Formula; Symmetry; System; Method; Remark; Work function Φ [eV]
Li2ZnSi3; P3m1; (11-20) surface, 6.1 Å film; DFT-PBEsol; -; 4.23
orthorhombic ordered NiGe0.5Si0.5(110) slab; #25; film thickness 4.6 Å; DFT (r2SCAN); -; 4.85
Ta2Mo2Se5S3; -; sheet; DFT-PBE; -; 5.52
C; -; sheet; PBE+D3(BJ); -; 4.12
Mo; -; (111) film, thickness t ≈ 10 Å; DFT-PBEsol; -; 4.10
AgCuAl2; P4mm; (110) surface, 5.9 Å film; PBE+D3; -; 4.37
Sr2CuO2I2; I4/mmm; sheet, 2 layers; PBE+D3(BJ); -; 5.98
monoclinic Hf6Al2CN(110) slab; #12; film thickness 12.7 Å; DFT-PBE; -; 3.36
orthorhombic SnSi2CGe2(100) slab; #44; film thickness 7.7 Å; DFT-PBE; -; 4.75
Mg2Si; -; (110) film, roughly 11 Å in thickness, outermost Mg sites occupied by Pb; DFT-PBE; -; 3.40
Bi2InSbS2Te4; -; Zr substituting for Bi (site 2 of 2) in a sheet, 1 in 4; DFT (r2SCAN); doubtful: the run may have ended in a false, metastable or unconverged electronic or spin state; 4.76
BaMn2P2; -; (101) film, roughly 7 Å in thickness, outermost P sites occupied by As; DFT-PBEsol; -; 4.09
orthorhombic Hf2TaC3(010) slab; #71; film thickness 9.1 Å; DFT (r2SCAN); -; 3.55
orthorhombic TiSiGe(110) slab; #22; film thickness 6.3 Å; DFT-PBEsol; -; 4.71
Ca2ZnN2; I4/mmm; (100) surface, 8.9 Å film; DFT (LDA); -; 3.51
TiSSe; -; Cl-on-Se substitution (Cl_Se) in a sheet, site fraction 1/12; optB88-vdW; doubtful; 5.48